formula & system & method & remark & ¹¹⁵In nuclear quadrupole coupling constant (C_Q) [MHz] \\
\hline
amorphous InGaZnO4 (cooled at 3 K/ps) & In atom (bonded to 5 O; to 6 O without the defect; 2.24 Å from the defect) at an O vacancy (charge +2; the missing O was bonded to 1 In, 2 Ga and 1 Zn; nearest metals In at 2.2 Å, Zn at 2.4 Å, Ga at 2.5 Å, Ga at 2.8 Å and In at 3.1 Å) & LAK on r2SCAN geometries & such values missed their lab check, which had only other elements; a learned potential made the glass & -195 \\